Calculated properties

Compound; Symmetry; Method; Transverse speed of sound in a polycrystal [km/s]; Elastic Debye temperature [K]
Tl3AsSe2S; Cm, no. 8; PET-OMAD-S (machine-learned potential); 0.918; 102.7
BaZrAl4SiGe3; Pm, no. 6; MACE-MPA-0 (machine-learned potential); 2.524; 301.4
CsRb3Au7Sn2; R3m, no. 160; PET-OMat-S (machine-learned potential); 1.129; 119.1
PtRhCo4Ni2Al8; I4/mmm; MACE-MPA-0 (machine-learned potential); 3.447; 496.8
Hg4TeS3; P-43m, no. 215; Stillinger-Weber (force field); 1.623; 180.9
NaLi5Sb2; P3m1, no. 156; MACE-MPA-0+D3(BJ) (machine-learned potential); 2.746; 334.0
La9Pd4Pt2; P1, no. 1; SevenNet-l3i5 (machine-learned potential); 0.788; 87.67
Fe2Co3NiO8; R-3m; PET-OMat-S (machine-learned potential); 3.813; 588.2
In2AlGaO6; R3; GGA-PBE; 3.494; 519.6
CdZn5TeS2Se3; Cm; PET-OMAD-S (machine-learned potential); 2.223; 260.2
Zr2TaSi9C12; P31m; SevenNet-l3i5 (machine-learned potential); 4.154; 608.2
Al5PSb4; Imm2, no. 44; PET-OMat-S (machine-learned potential); 2.822; 307.2
K3NaIn4Te8; P422; PET-OMAD-S (machine-learned potential); 1.397; 145.1
Mg8S6TeSe; Pm, no. 6; MACE-MPA-0 (machine-learned potential); 2.587; 295.9
Li3Cu2Cl5; C2/m; GGA-PBE; 1.644; 201.9
Y3LuO6; R3, no. 146; MACE-MPA-0+D3(BJ) (machine-learned potential); 3.218; 441.0
Li4Sn3GeN4O4; P1, no. 1; MACE-MPA-0 (machine-learned potential); 2.968; 417.1
In3GaN4; P-43m; GFN1-xTB (tight binding); 2.425; 320.0
CdAl2; Immm, no. 71; GGA-PBEsol; 1.742; 222.7
In2GaAlN4; Pm, no. 6; PET-OMAD-S (machine-learned potential); 3.508; 495.2
Hf7TiC5; Cm; SevenNet-l3i5 (machine-learned potential); 2.699; 362.2
HfNi4AsP; Cmmm, no. 65; PET-OMat-S (machine-learned potential); 2.695; 385.4
CdMgZn2Se4; P-42m; WC; 2.030; 231.1
Bi4S4I3Cl; Pm, no. 6; SevenNet-0+D3(BJ) (machine-learned potential); 1.174; 127.7